Simulation summary

Task: estimate the PBEsol+D3(BJ) result for a neutral Li interstitial in Cd2STe (P3m1) (under -0.75% of biaxial strain in the (0001) plane (on the ordered crystal's own axes), 36-atom cell, from the pure elements) (remark: doubtful: it includes the strain energy of another functional's geometry).
Answer: formation energy E_f -0.49 eV

Task: estimate the DFT (r2SCAN) result for S replacing Br (S_Br) in matlockite-type SrFBr (P4/nmm) (substituted fraction x = 1/8).
Answer: unit-cell parameter a 4.203 Å, c-axis length 7.452 Å, average bond length at the dopant site (9 nearest neighbors) 3.207 Å and relative change in mean atomic volume -0.116 %

Q: What does DFT-PBEsol give for Ba2TiSnO6 (Fm-3m)?
A: The formation enthalpy is -2.81 eV atom⁻¹.

Task: estimate the MS2 result for Sn replacing Ga (Sn_Ga) in CaGa (Cmcm) (doped with 25% tin).
Answer: density of states N(E) averaged over approximately EF ± 0.4 eV 0.510 states/eV per atom

Q: What does SevenNet-0 (machine-learned potential) give for the (11-20) surface of BaSi2 (P6/mmm) (4.1 Å film)?
A: The surface energy σ is 0.40 J/m².

Q: What does DFT (r2SCAN) give for a neutral missing Sc atom (v_Sc) in scandium oxysulfide (P63/mmc) (30-atom simulation cell, with respect to the elemental phases)?
A: The formation energy E_f is 11.84 eV.

Q: What does WC give for S replacing Te (S_Te) (5-fold site) in a sheet of lanthanum tritelluride (substituted fraction x = 1/24)?
A: The density of states N(E) averaged over approximately EF ± 0.4 eV is 0.264 states/eV per atom.

Q: What does BLYP give for the (10-11) face of α-bismuth (18.9 Å slab)?
A: The work function φ is 4.07 eV.
In the lab, Bi (R-3m) shows a work function of 4.31 eV (298 K, photoelectric).